DFT results

At the r²SCAN+rVV10 level, LiPbGdSe₃ (space group C2/m) shows a 6s-projected electron count per Pb site in the occupied bands of 1.9, a lead 6s band centre (filled states only, valence band top at zero) of -7.07 eV, a 6p-projected electron count per Pb site in the occupied bands of 1.5, a 5d-projected electron count per Gd site in the occupied bands of 1.9, a 4f-projected electron count per Gd site in the occupied bands of 7.1 and a gadolinium 4f band centre (filled states only, valence band top at zero) of -4.61 eV. According to DFT-HSE06, La6RhGe2S14 (space group P1) has a magnitude of the largest Rh magnetic moment within atomic spheres of 0.68 μB. According to r²SCAN+rVV10, RhSbS₃ (space group P2₁/m) has an E_f of -0.4 eV/atom. At the r²SCAN+rVV10 level, Ba₂Pt₄Bi₃Sb (space group P4̄m2) shows a magnitude of CQ(Sb) of 171 MHz and a highest Sb NQR frequency of 51.3 MHz. At the DFT-r2SCAN level, CaLaAuGe (space group F4̄3m) shows a λ_dip (reflectance) of 660 nm and a reflectivity at the dip of 47 %. At the DFT-r2SCAN level, Na₃Sr(O₂)₄ (space group Fmmm) shows a real relative permittivity (n² − k²) at 633 nm of 0.89 and an imaginary part of the relative permittivity at 633 nm of 0.04. At the DFT-r2SCAN level, Y₂MoO₃(SeO₃)₃ (space group P1̄) shows an effective mass of electrons at an angle of 14° to the crystallographic a axis of 4.3 mₑ, a me* at 15° from b of 14 mₑ and an electron effective mass in a direction tilted 12 degrees from the perpendicular to the ab plane of 27 mₑ. At the DFT-r2SCAN level, ScTaNbO6 (space group P42nm) shows a magnitude of CQ(Ta) of 1184 MHz, a highest Ta NQR frequency of 253 MHz, a zz component of the Nb electric-field-gradient tensor in its principal axis system of 5.97 ×10²¹ V/m², an asymmetry parameter of the electric field gradient at Nb of 0.35, a magnitude of CQ(Nb) of 46.2 MHz and a highest Nb NQR frequency of 7.62 MHz. At the DFT-r2SCAN level, Ba₂Pd₅Sn₄ (space group Fmmm) shows a shortest Pd–Sn bond length of 2.66 Å and a shortest Ba–Sn bond length of 3.62 Å. According to DFT-r2SCAN, Ca₃GaN₃ (space group Cmcm) has an E_f of -0.9 eV/atom. According to DFT-r2SCAN, Pd₉AuSb₂ (space group P4/mmm) has an imaginary part of the interband dielectric function at 3 eV of 12 and an imaginary part of the interband dielectric function at 5 eV of 6.0. According to DFT-r2SCAN, Nb₅GaB₂ (space group I4/mcm) has a magnitude of CQ(B) of 0.572 MHz and a highest B NQR frequency of 0.287 MHz. According to DFT-r2SCAN, CaPtAuSb₂ (space group P2₁/m) has an average volume per atom of 24 Å³ per atom. At the r²SCAN+U level, Ba₂GaMoO₆ (space group I4/mmm) shows a Pugh's ratio B/G of 1.91, a longitudinal speed of sound of 6.35 km/s, a S-wave velocity VS of 3.53 km/s, a Debye sound velocity vD of 3.93 km/s, a θD of 498 K and a minimum lattice contribution to the thermal conductivity of 1.4 W/(m·K). According to DFT-r2SCAN, MgMnAu₆ (space group C2/m) has a mean net atomic charge of Mg from Bader analysis of 1.65 e, a mean net atomic charge of Mn from Bader analysis of 1.08 e and a mean net atomic charge of Au from Bader analysis of -0.46 e. According to r²SCAN+U, K₂NiZr₂F₁₂·6H₂O (space group P2₁/c) has a fully spin-polarised energy range at the top of the valence band of 0.28 eV and a fully spin-polarised energy range at the bottom of the conduction band of 0.48 eV. At the r²SCAN+rVV10 level, AuSbSe (space group C2/c) shows an elastic tensor component C44 of 17.3 GPa, an elastic tensor component C55 of 22.0 GPa, an elastic tensor component C66 of 33.3 GPa, an elastic tensor component C15 of -0.2 GPa, an elastic tensor component C25 of -0.4 GPa and an elastic tensor component C35 of 2.9 GPa. According to DFT-r2SCAN, Y₂Pd₃AgGe₄ (space group P4̄m2) has a hyperbolic window width of 0.00 eV and an avg. Im ε_inter for λ from 800 to 2500 nm of 27. According to DFT-r2SCAN, Ti₄Ru₃Pt (space group Pmmm) has a reflectivity at 450 nm of 58 %, a reflectivity at 550 nm of 54 %, a reflectivity at 633 nm of 54 % and a reflectivity at 650 nm of 53 %. According to DFT-r2SCAN, Ti₃VGa₂N₂ (space group P3m1) has a zz component of the V electric-field-gradient tensor in its principal axis system of -0.75 ×10²¹ V/m², an asymmetry parameter of the electric field gradient at V of 0.23, a magnitude of CQ(V) of 0.938 MHz and a highest V NQR frequency of 0.200 MHz. At the DFT-r2SCAN level, orthorhombic MnFeP (space group Pnma) (remark: metallic, and in good metals electrons carry most of the heat) shows a carrier thermal conductivity LσT at 300 K calculated with PBEsol of 8.5 W/(m·K), a Pugh's ratio B/G of 1.73, a longitudinal speed of sound of 7.02 km/s, a S-wave velocity VS of 4.01 km/s, a Debye sound velocity vD of 4.46 km/s, a θD of 586 K and a minimum lattice contribution to the thermal conductivity of 1.6 W/(m·K). According to DFT-r2SCAN, Zr₃Cu₃Zn₈ (space group Immm) has a CIE L* of 77, an a* coordinate in CIELAB color space of 1, a b* of 4 and a colour coordinate C* (CIELAB) of 4. At the DFT-r2SCAN level, YZr₂Zn (space group P4mm) shows a mean net atomic charge of Y from Bader analysis of 1.16 e, a mean net atomic charge of Zr from Bader analysis of 0.17 e and a mean net atomic charge of Zn from Bader analysis of -1.34 e. According to r²SCAN+U shifted to the HSE06 gap, Na2Fe(SO4)F3 (space group P21/m) has a photon energy hν at the 1 per micron onset of direct absorption of 3.90 eV, a computed absorption onset relative to the band gap of 0.05 eV, a photon energy hν at the 10 per micron onset of direct absorption of 4.16 eV, a direct-transition absorption coefficient α(589 nm) of 0.00 per μm and an ideal PCE at 0.5 μm absorber thickness (direct transitions only) of 0.1 %.